DFT results

compound, system, theory, remark, result
O-deficient site (V_O) with added N close to the a-Al2O3/a-SiO2 interface, 1.2 Å into the amorphous Al2O3 from interface 1, HISS, one site in one model; includes a wider rearrangement of the stack; the same calculation in HSE06 missed its lab check, +2/+1 CTL referenced to the VBM of amorphous Al2O3 2.52 eV; +1/0 CTL referenced to the VBM of amorphous Al2O3 2.49 eV
oxygen vacancy (V_O) close to the interface between amorphous Al2O3 and amorphous InGa3Zn2O8, "3.0 Å into the amorphous Al2O3 from interface 1, at a site bonded to 3 Al", DFT-HSE06, one site in one model; one charge is only metastable; a nearby site is lower; a lower state of another sort isn't counted; a lower structure may be missing; this method missed its lab check, "+2/0 CTL referenced to the VBM of amorphous Al2O3 2.58 eV; separation between the amorphous Al2O3 conduction-band edge and the +2/0 trap level, E_C − E_t 2.86 eV"
vacant O site near the junction of Al2O3 with the (001) surface of Si, "5.4 Å into the amorphous Al2O3 from interface 1, the upper (001) face of Si against Al2O3, at a site bonded to 4 Al", DFT-HSE06, one site in one model; one charge is only metastable; not converged with the cell's size; a lower structure may be missing; this method missed its lab check, "+2/0 CTL referenced to the VBM of amorphous Al2O3 4.23 eV; separation between the amorphous Al2O3 conduction-band edge and the +2/0 trap level, E_C − E_t 1.20 eV"
"As• defect bonded to one each of Al, Ga and In near the Al2O3/In0.5Ga0.5As(001) (As-terminated) interface", "1.1 Å into the In0.5Ga0.5As from interface 1, the upper As-terminated (001) face of In0.5Ga0.5As against Al2O3", DFT-HSE06, one site in one model; one charge is only metastable; this method failed its lab check on Si and SiC, "0/-1 CTL referenced to the VBM of amorphous Al2O3 4.69 eV; separation between the amorphous Al2O3 conduction-band edge and the 0/-1 trap level, E_C − E_t 0.75 eV"
an N vacancy near the interface of Al2O3 on Al0.25Ga0.75N(0001), "1.5 Å into the Al0.25Ga0.75N from interface 1, the Ga face, (0001), of Al0.25Ga0.75N against Al2O3, at a site bonded to 1 Al + 3 Ga", DFT-HSE06, one site in one model; one charge is only metastable; this method missed its lab check, "-2/-3 CTL referenced to the VBM of amorphous Al2O3 4.52 eV; separation between the amorphous Al2O3 conduction-band edge and the -2/-3 trap level, E_C − E_t 0.92 eV"